Calculated properties

| Compound | System | Method | Remark | Reaction energy (from the separated reactants to the product) [eV] |
|---|---|---|---|---|
| hydrogen-passivated Si0.5Ge0.5(100)-2×1 surface with a single H bonded to every dimer atom | etch step (*Ge)(*GeH)(*Si)SiH + F2(g) → (*Ge)(*GeH)SiHF + *SiF (F2 breaking the Si-Si back bond), at the Si that starts bonded to H at 1.49, Si at 2.36, Ge at 2.40 and Ge at 2.45 Å, whose 2.36 Å bond breaks, 1.22 nm² cell | r2SCAN+rVV10 | not checked against measurements; one random arrangement of the alloy | -7.07 |